Calculated properties

[r2SCAN] non-crystalline In-Ga oxide of metal composition In:Ga = 1:1, O atom (bonded to 1 In and 2 Ga; 3.10 Å from the defect) at an O vacancy holding one H (charge +1; as H on metal; the missing O was bonded to 3 In and 1 Ga; nearest metals In at 2.5 Å, In at 2.5 Å, In at 2.7 Å, Ga at 2.7 Å and In at 3.0 Å) (remark: not checked against measurements; a learned potential made the glass; includes a lasting rearrangement of the glass; without the cell's charged background, about 0.2 eV higher per unit of positive charge; with the core hole its sign may differ): initial-state O 1s binding energy relative to the average for oxygen in the defect-free film = -0.25 eV, O 1s binding energy shift without final-state effects, relative to the same atom in the absence of the defect = 0.23 eV
[r2SCAN+rVV10] amorphous ZnSnO3, reaction Zn-O + NH3 → Zn-NH2 + H-O of one molecule with one Zn-O bond, at one 1.92 Å bond picked for a low transition state, with the attacked Zn bonded to 4 O, and the leaving O to 2 Zn and 1 Sn at angles of 123° and 125° to the bond (remark: this method missed its lab check on reaction energies; a learned potential made the glass; other bonds change too; the search is unsure in glasses with a metal; the attacked bond doesn't fully break): energy of the product minus that of the free molecule plus the empty glass = 0.73 eV
[PBE0-D3(BJ) on a saddle from the learned potential OrbMol-v2] ligand exchange between ReF6 and SiH3N(CH3)2 to give Re(N(CH3)2)F5 and SiH3F in the gas phase (remark: not checked against measurements; DFT didn't confirm this saddle; strong spin-orbit coupling is left out): E_elec(TS) − E_elec(separated reactants) on the doublet surface = -11.5 kJ mol⁻¹
[HSE06 ΔSCF on r2SCAN+rVV10 geometries] OH-terminated m-HfO2(-111) (terminal OH: 2.3 nm⁻², bridging OH: 2.3 nm⁻²), N atom (in C9H16HfN2; bonded to 2 C and Hf, and to Hf of the surface; N-C 1.48 Å, N-Hf 2.23 Å, N-surface Hf 2.44 Å) of the adsorbed product of the step O-Hf(C5H5)(NMe2)2* + O → O-Hf(C5H5)(NMe2)(NMeCH2)* + OH (earlier: HfCp(NMe2)3 binds at O-H and loses NMe2 as HNMe2), coverage = 0.76/nm2 (remark: its lab check passed, but had no case like this; the product may have lower forms): N 1s core ionization energy (relative to the vacuum level of the surface with no adsorbate, calibrated using one experimental peak) = 403.22 eV
[r2SCAN + one-dimensional multiphonon theory with HSE06 coupling] GaN, N vacancy adjacent to As replacing N, μ_tot(q = +1) = 0 μB, μ_tot(q = 0) = 1 μB, q = +1 in a metastable atomic configuration (remark: other routes probably dominate; such values missed their lab check badly, and real capture can be far faster): direct multiphonon hole capture cross-section at 300 K, charge state 0 = 2.2e-21 cm²
[PBEsol] Al3Ti (space group I4/mmm), randomly located nitrogen interstitial defects (N_i), D0₂₂-type, defect-to-lattice-site ratio 6.2:100: minimum interatomic distance r_min for N-N pairs = 2.72 angstrom, shortest N–Ti distance = 1.98 angstrom, shortest N–Al distance = 1.95 angstrom, minimum interatomic distance r_min for Ti-Ti pairs = 3.62 angstrom, shortest Ti–Al distance = 2.63 angstrom, minimum interatomic distance r_min for Al-Al pairs = 2.66 angstrom
[PBEsol] anatase TiO2, Ag interstitial defect, in the energetically most favorable arrangement on its migration route (remark: the supercell may bias an open shell's anisotropy; not checked against measurements): lowest principal value of the elastic dipole tensor for q = +2, E_F = E_VBM (positive = expansive) = 10.8 eV, middle principal elastic dipole moment at charge +2, Fermi level at VBM (sign convention: positive expands the crystal) = 16.0 eV, largest elastic dipole eigenvalue at charge +2, Fermi energy at the valence-band maximum (positive if the lattice expands) = 16.0 eV
[rev-vdW-DF2] surface step Ni(CO)4(ads) → Ni(CO)3(ads) + CO(ads) on Ni/Si-terminated NiSi(111) with a preadsorbed Cl coverage of 5.2 nm⁻², 1.16 nm² of surface per periodic cell (remark: this method missed its lab check on clean surfaces' barriers; the barrier may be far too high, as the path may not begin at the reactant's lowest pose; the layer rearranges into a higher form than its reference, and a lower one may exist; the search may have missed a lower arrangement of the layer; the barrier may be far too high, as the top wasn't joined to the reactant; no saddle, as the path falls straight to the products): maximum energy along the proposed reaction path, relative to the gas-phase reactant = 0.53 eV